Simulation summary

Task: estimate the derived from the RPA on formation and cohesion (on r2SCAN's orbitals) result for CaIn in Pm-3m.
Answer: compound formation energy per calcium atom in the random phase approximation -0.88 eV

Task: estimate the derived from the RPA on formation and cohesion (on r2SCAN's orbitals) result for the Ca-Al compound Ca5Al2 in R-3m.
Answer: compound formation energy per calcium atom in the random phase approximation -0.21 eV